amorphous InGaZnO4 (cooled at 270 K/ps), O atom (bonded to 1 Ga and 2 Zn; 2.51 Å from the defect) at an O vacancy (charge +2; the missing O was bonded to 1 In, 1 Ga and 1 Zn; nearest metals In at 1.9 Å, Zn at 2.0 Å, Ga at 2.5 Å, Ga at 3.1 Å and Ga at 3.3 Å)
functional: DFT-r2SCAN
remark: not checked against measurements; a learned potential made the glass; without the cell's charged background, about 0.2 eV higher per unit of positive charge; with the core hole its sign may differ
O 1s binding energy shift in the initial-state approximation, relative to the O mean in the pristine film: 0.01 eV
initial-state oxygen 1s core-electron binding energy minus that of the same atom without the defect: 0.42 eV

MnP-type PtSi(010) with one adsorbed Cl atom per cell, 134 Å² surface cell
functional: DFT-r2SCAN
remark: not checked against measurements
k∥-conserving fraction of electron reflection: 0.72
fraction of electrons undergoing interband reflection: 0.26

gaseous CH3N(CH3)Si(CH3)2SiF2CH3
functional: ωB97X-D3(BJ)
molecular dipole moment: 2.87 D

amorphous Al2O3 with 7.2 OH groups/nm², Si atom (bonded to 3 Cl and Si) of intact adsorbed Si2Cl6, coverage 0.90 per nm²
functional: PBEsol ΔSCF on r²SCAN+rVV10 geometries
remark: its lab check passed, but had no case like this; one small patch, and a learned potential made the glass; the surface is metastable, as it has a lower form; a bond of the surface opens
Si 2p3/2 core-electron binding energy (CEBE) from the adsorbate-free substrate's vacuum level on a scale anchored to one measured line: 107.43 eV

Si DB (SiO2≡Si•) near the SiO2/strained Si0.75Ge0.25(110) interface (Si0.75Ge0.25 lattice-matched to Si), 1.4 Å into the amorphous SiO2 from interface 1, total charge 0, reaction: Si-H → bare Si + H in a nearby bond
functional: DFT-r2SCAN
remark: one path at one site in one model; the bonds that change differ from those named; a lower spin state wasn't relaxed; the same calculation in HSE06 missed its lab check
forward reaction barrier: 2.98 eV
reverse activation energy: 0.43 eV

NiBi3 (space group Pnma), r2SCAN structure, axes b < a < c
functional: r²SCAN+SOC + Boltzmann transport with a constant mean free path
remark: not checked against measurements; without dispersion, so weakly bound layers or chains may lie too far apart
orbital contribution to the transverse MR ratio (3-axis avg., B·λ = 100 T·nm): 2.0 %
orbital contribution to the transverse MR ratio (3-axis avg., B·λ = 1000 T·nm): 69 %
longitudinal orbital magnetoresistance Δρ/ρ at Bℓ = 100 T nm, averaged over three axes: 0.62 %
longitudinal orbital magnetoresistance Δρ/ρ at Bℓ = 1000 T nm, averaged over three axes: 15 %

baddeleyite (ZrO2), H at an interstitial site adjacent to an O interstitial (H_i–O_i), charge 0, spin 1/2, about C1 symmetry, nucleus: O with 1 O at 2.04 Å, 3 Zr at 2.20 to 2.22 Å and 1 H at 2.31 Å, with the most spin
functional: DFT-HSE06
remark: this charge is never the stable one
PAW-sphere p spin population of the atom: 0.594 electrons

Ru(0001) (clean surface), Co atom (in C6H5CoO; bonded to 6 C, and to 3 Ru of the surface) of reacted CoCp(CO)2 (split into C6H5CoO (on Ru) and CO (on Ru)), coverage 0.99 per nm²
functional: RPBE ΔSCF on r²SCAN+rVV10 geometries
remark: its lab check passed, but had no case like this; its calibration, in a metal, may not carry over; other products may be lower; less sure for a transition metal in a compound
Co 2p3/2 BE (vs. EF, one-point calibration to experiment): 778.77 eV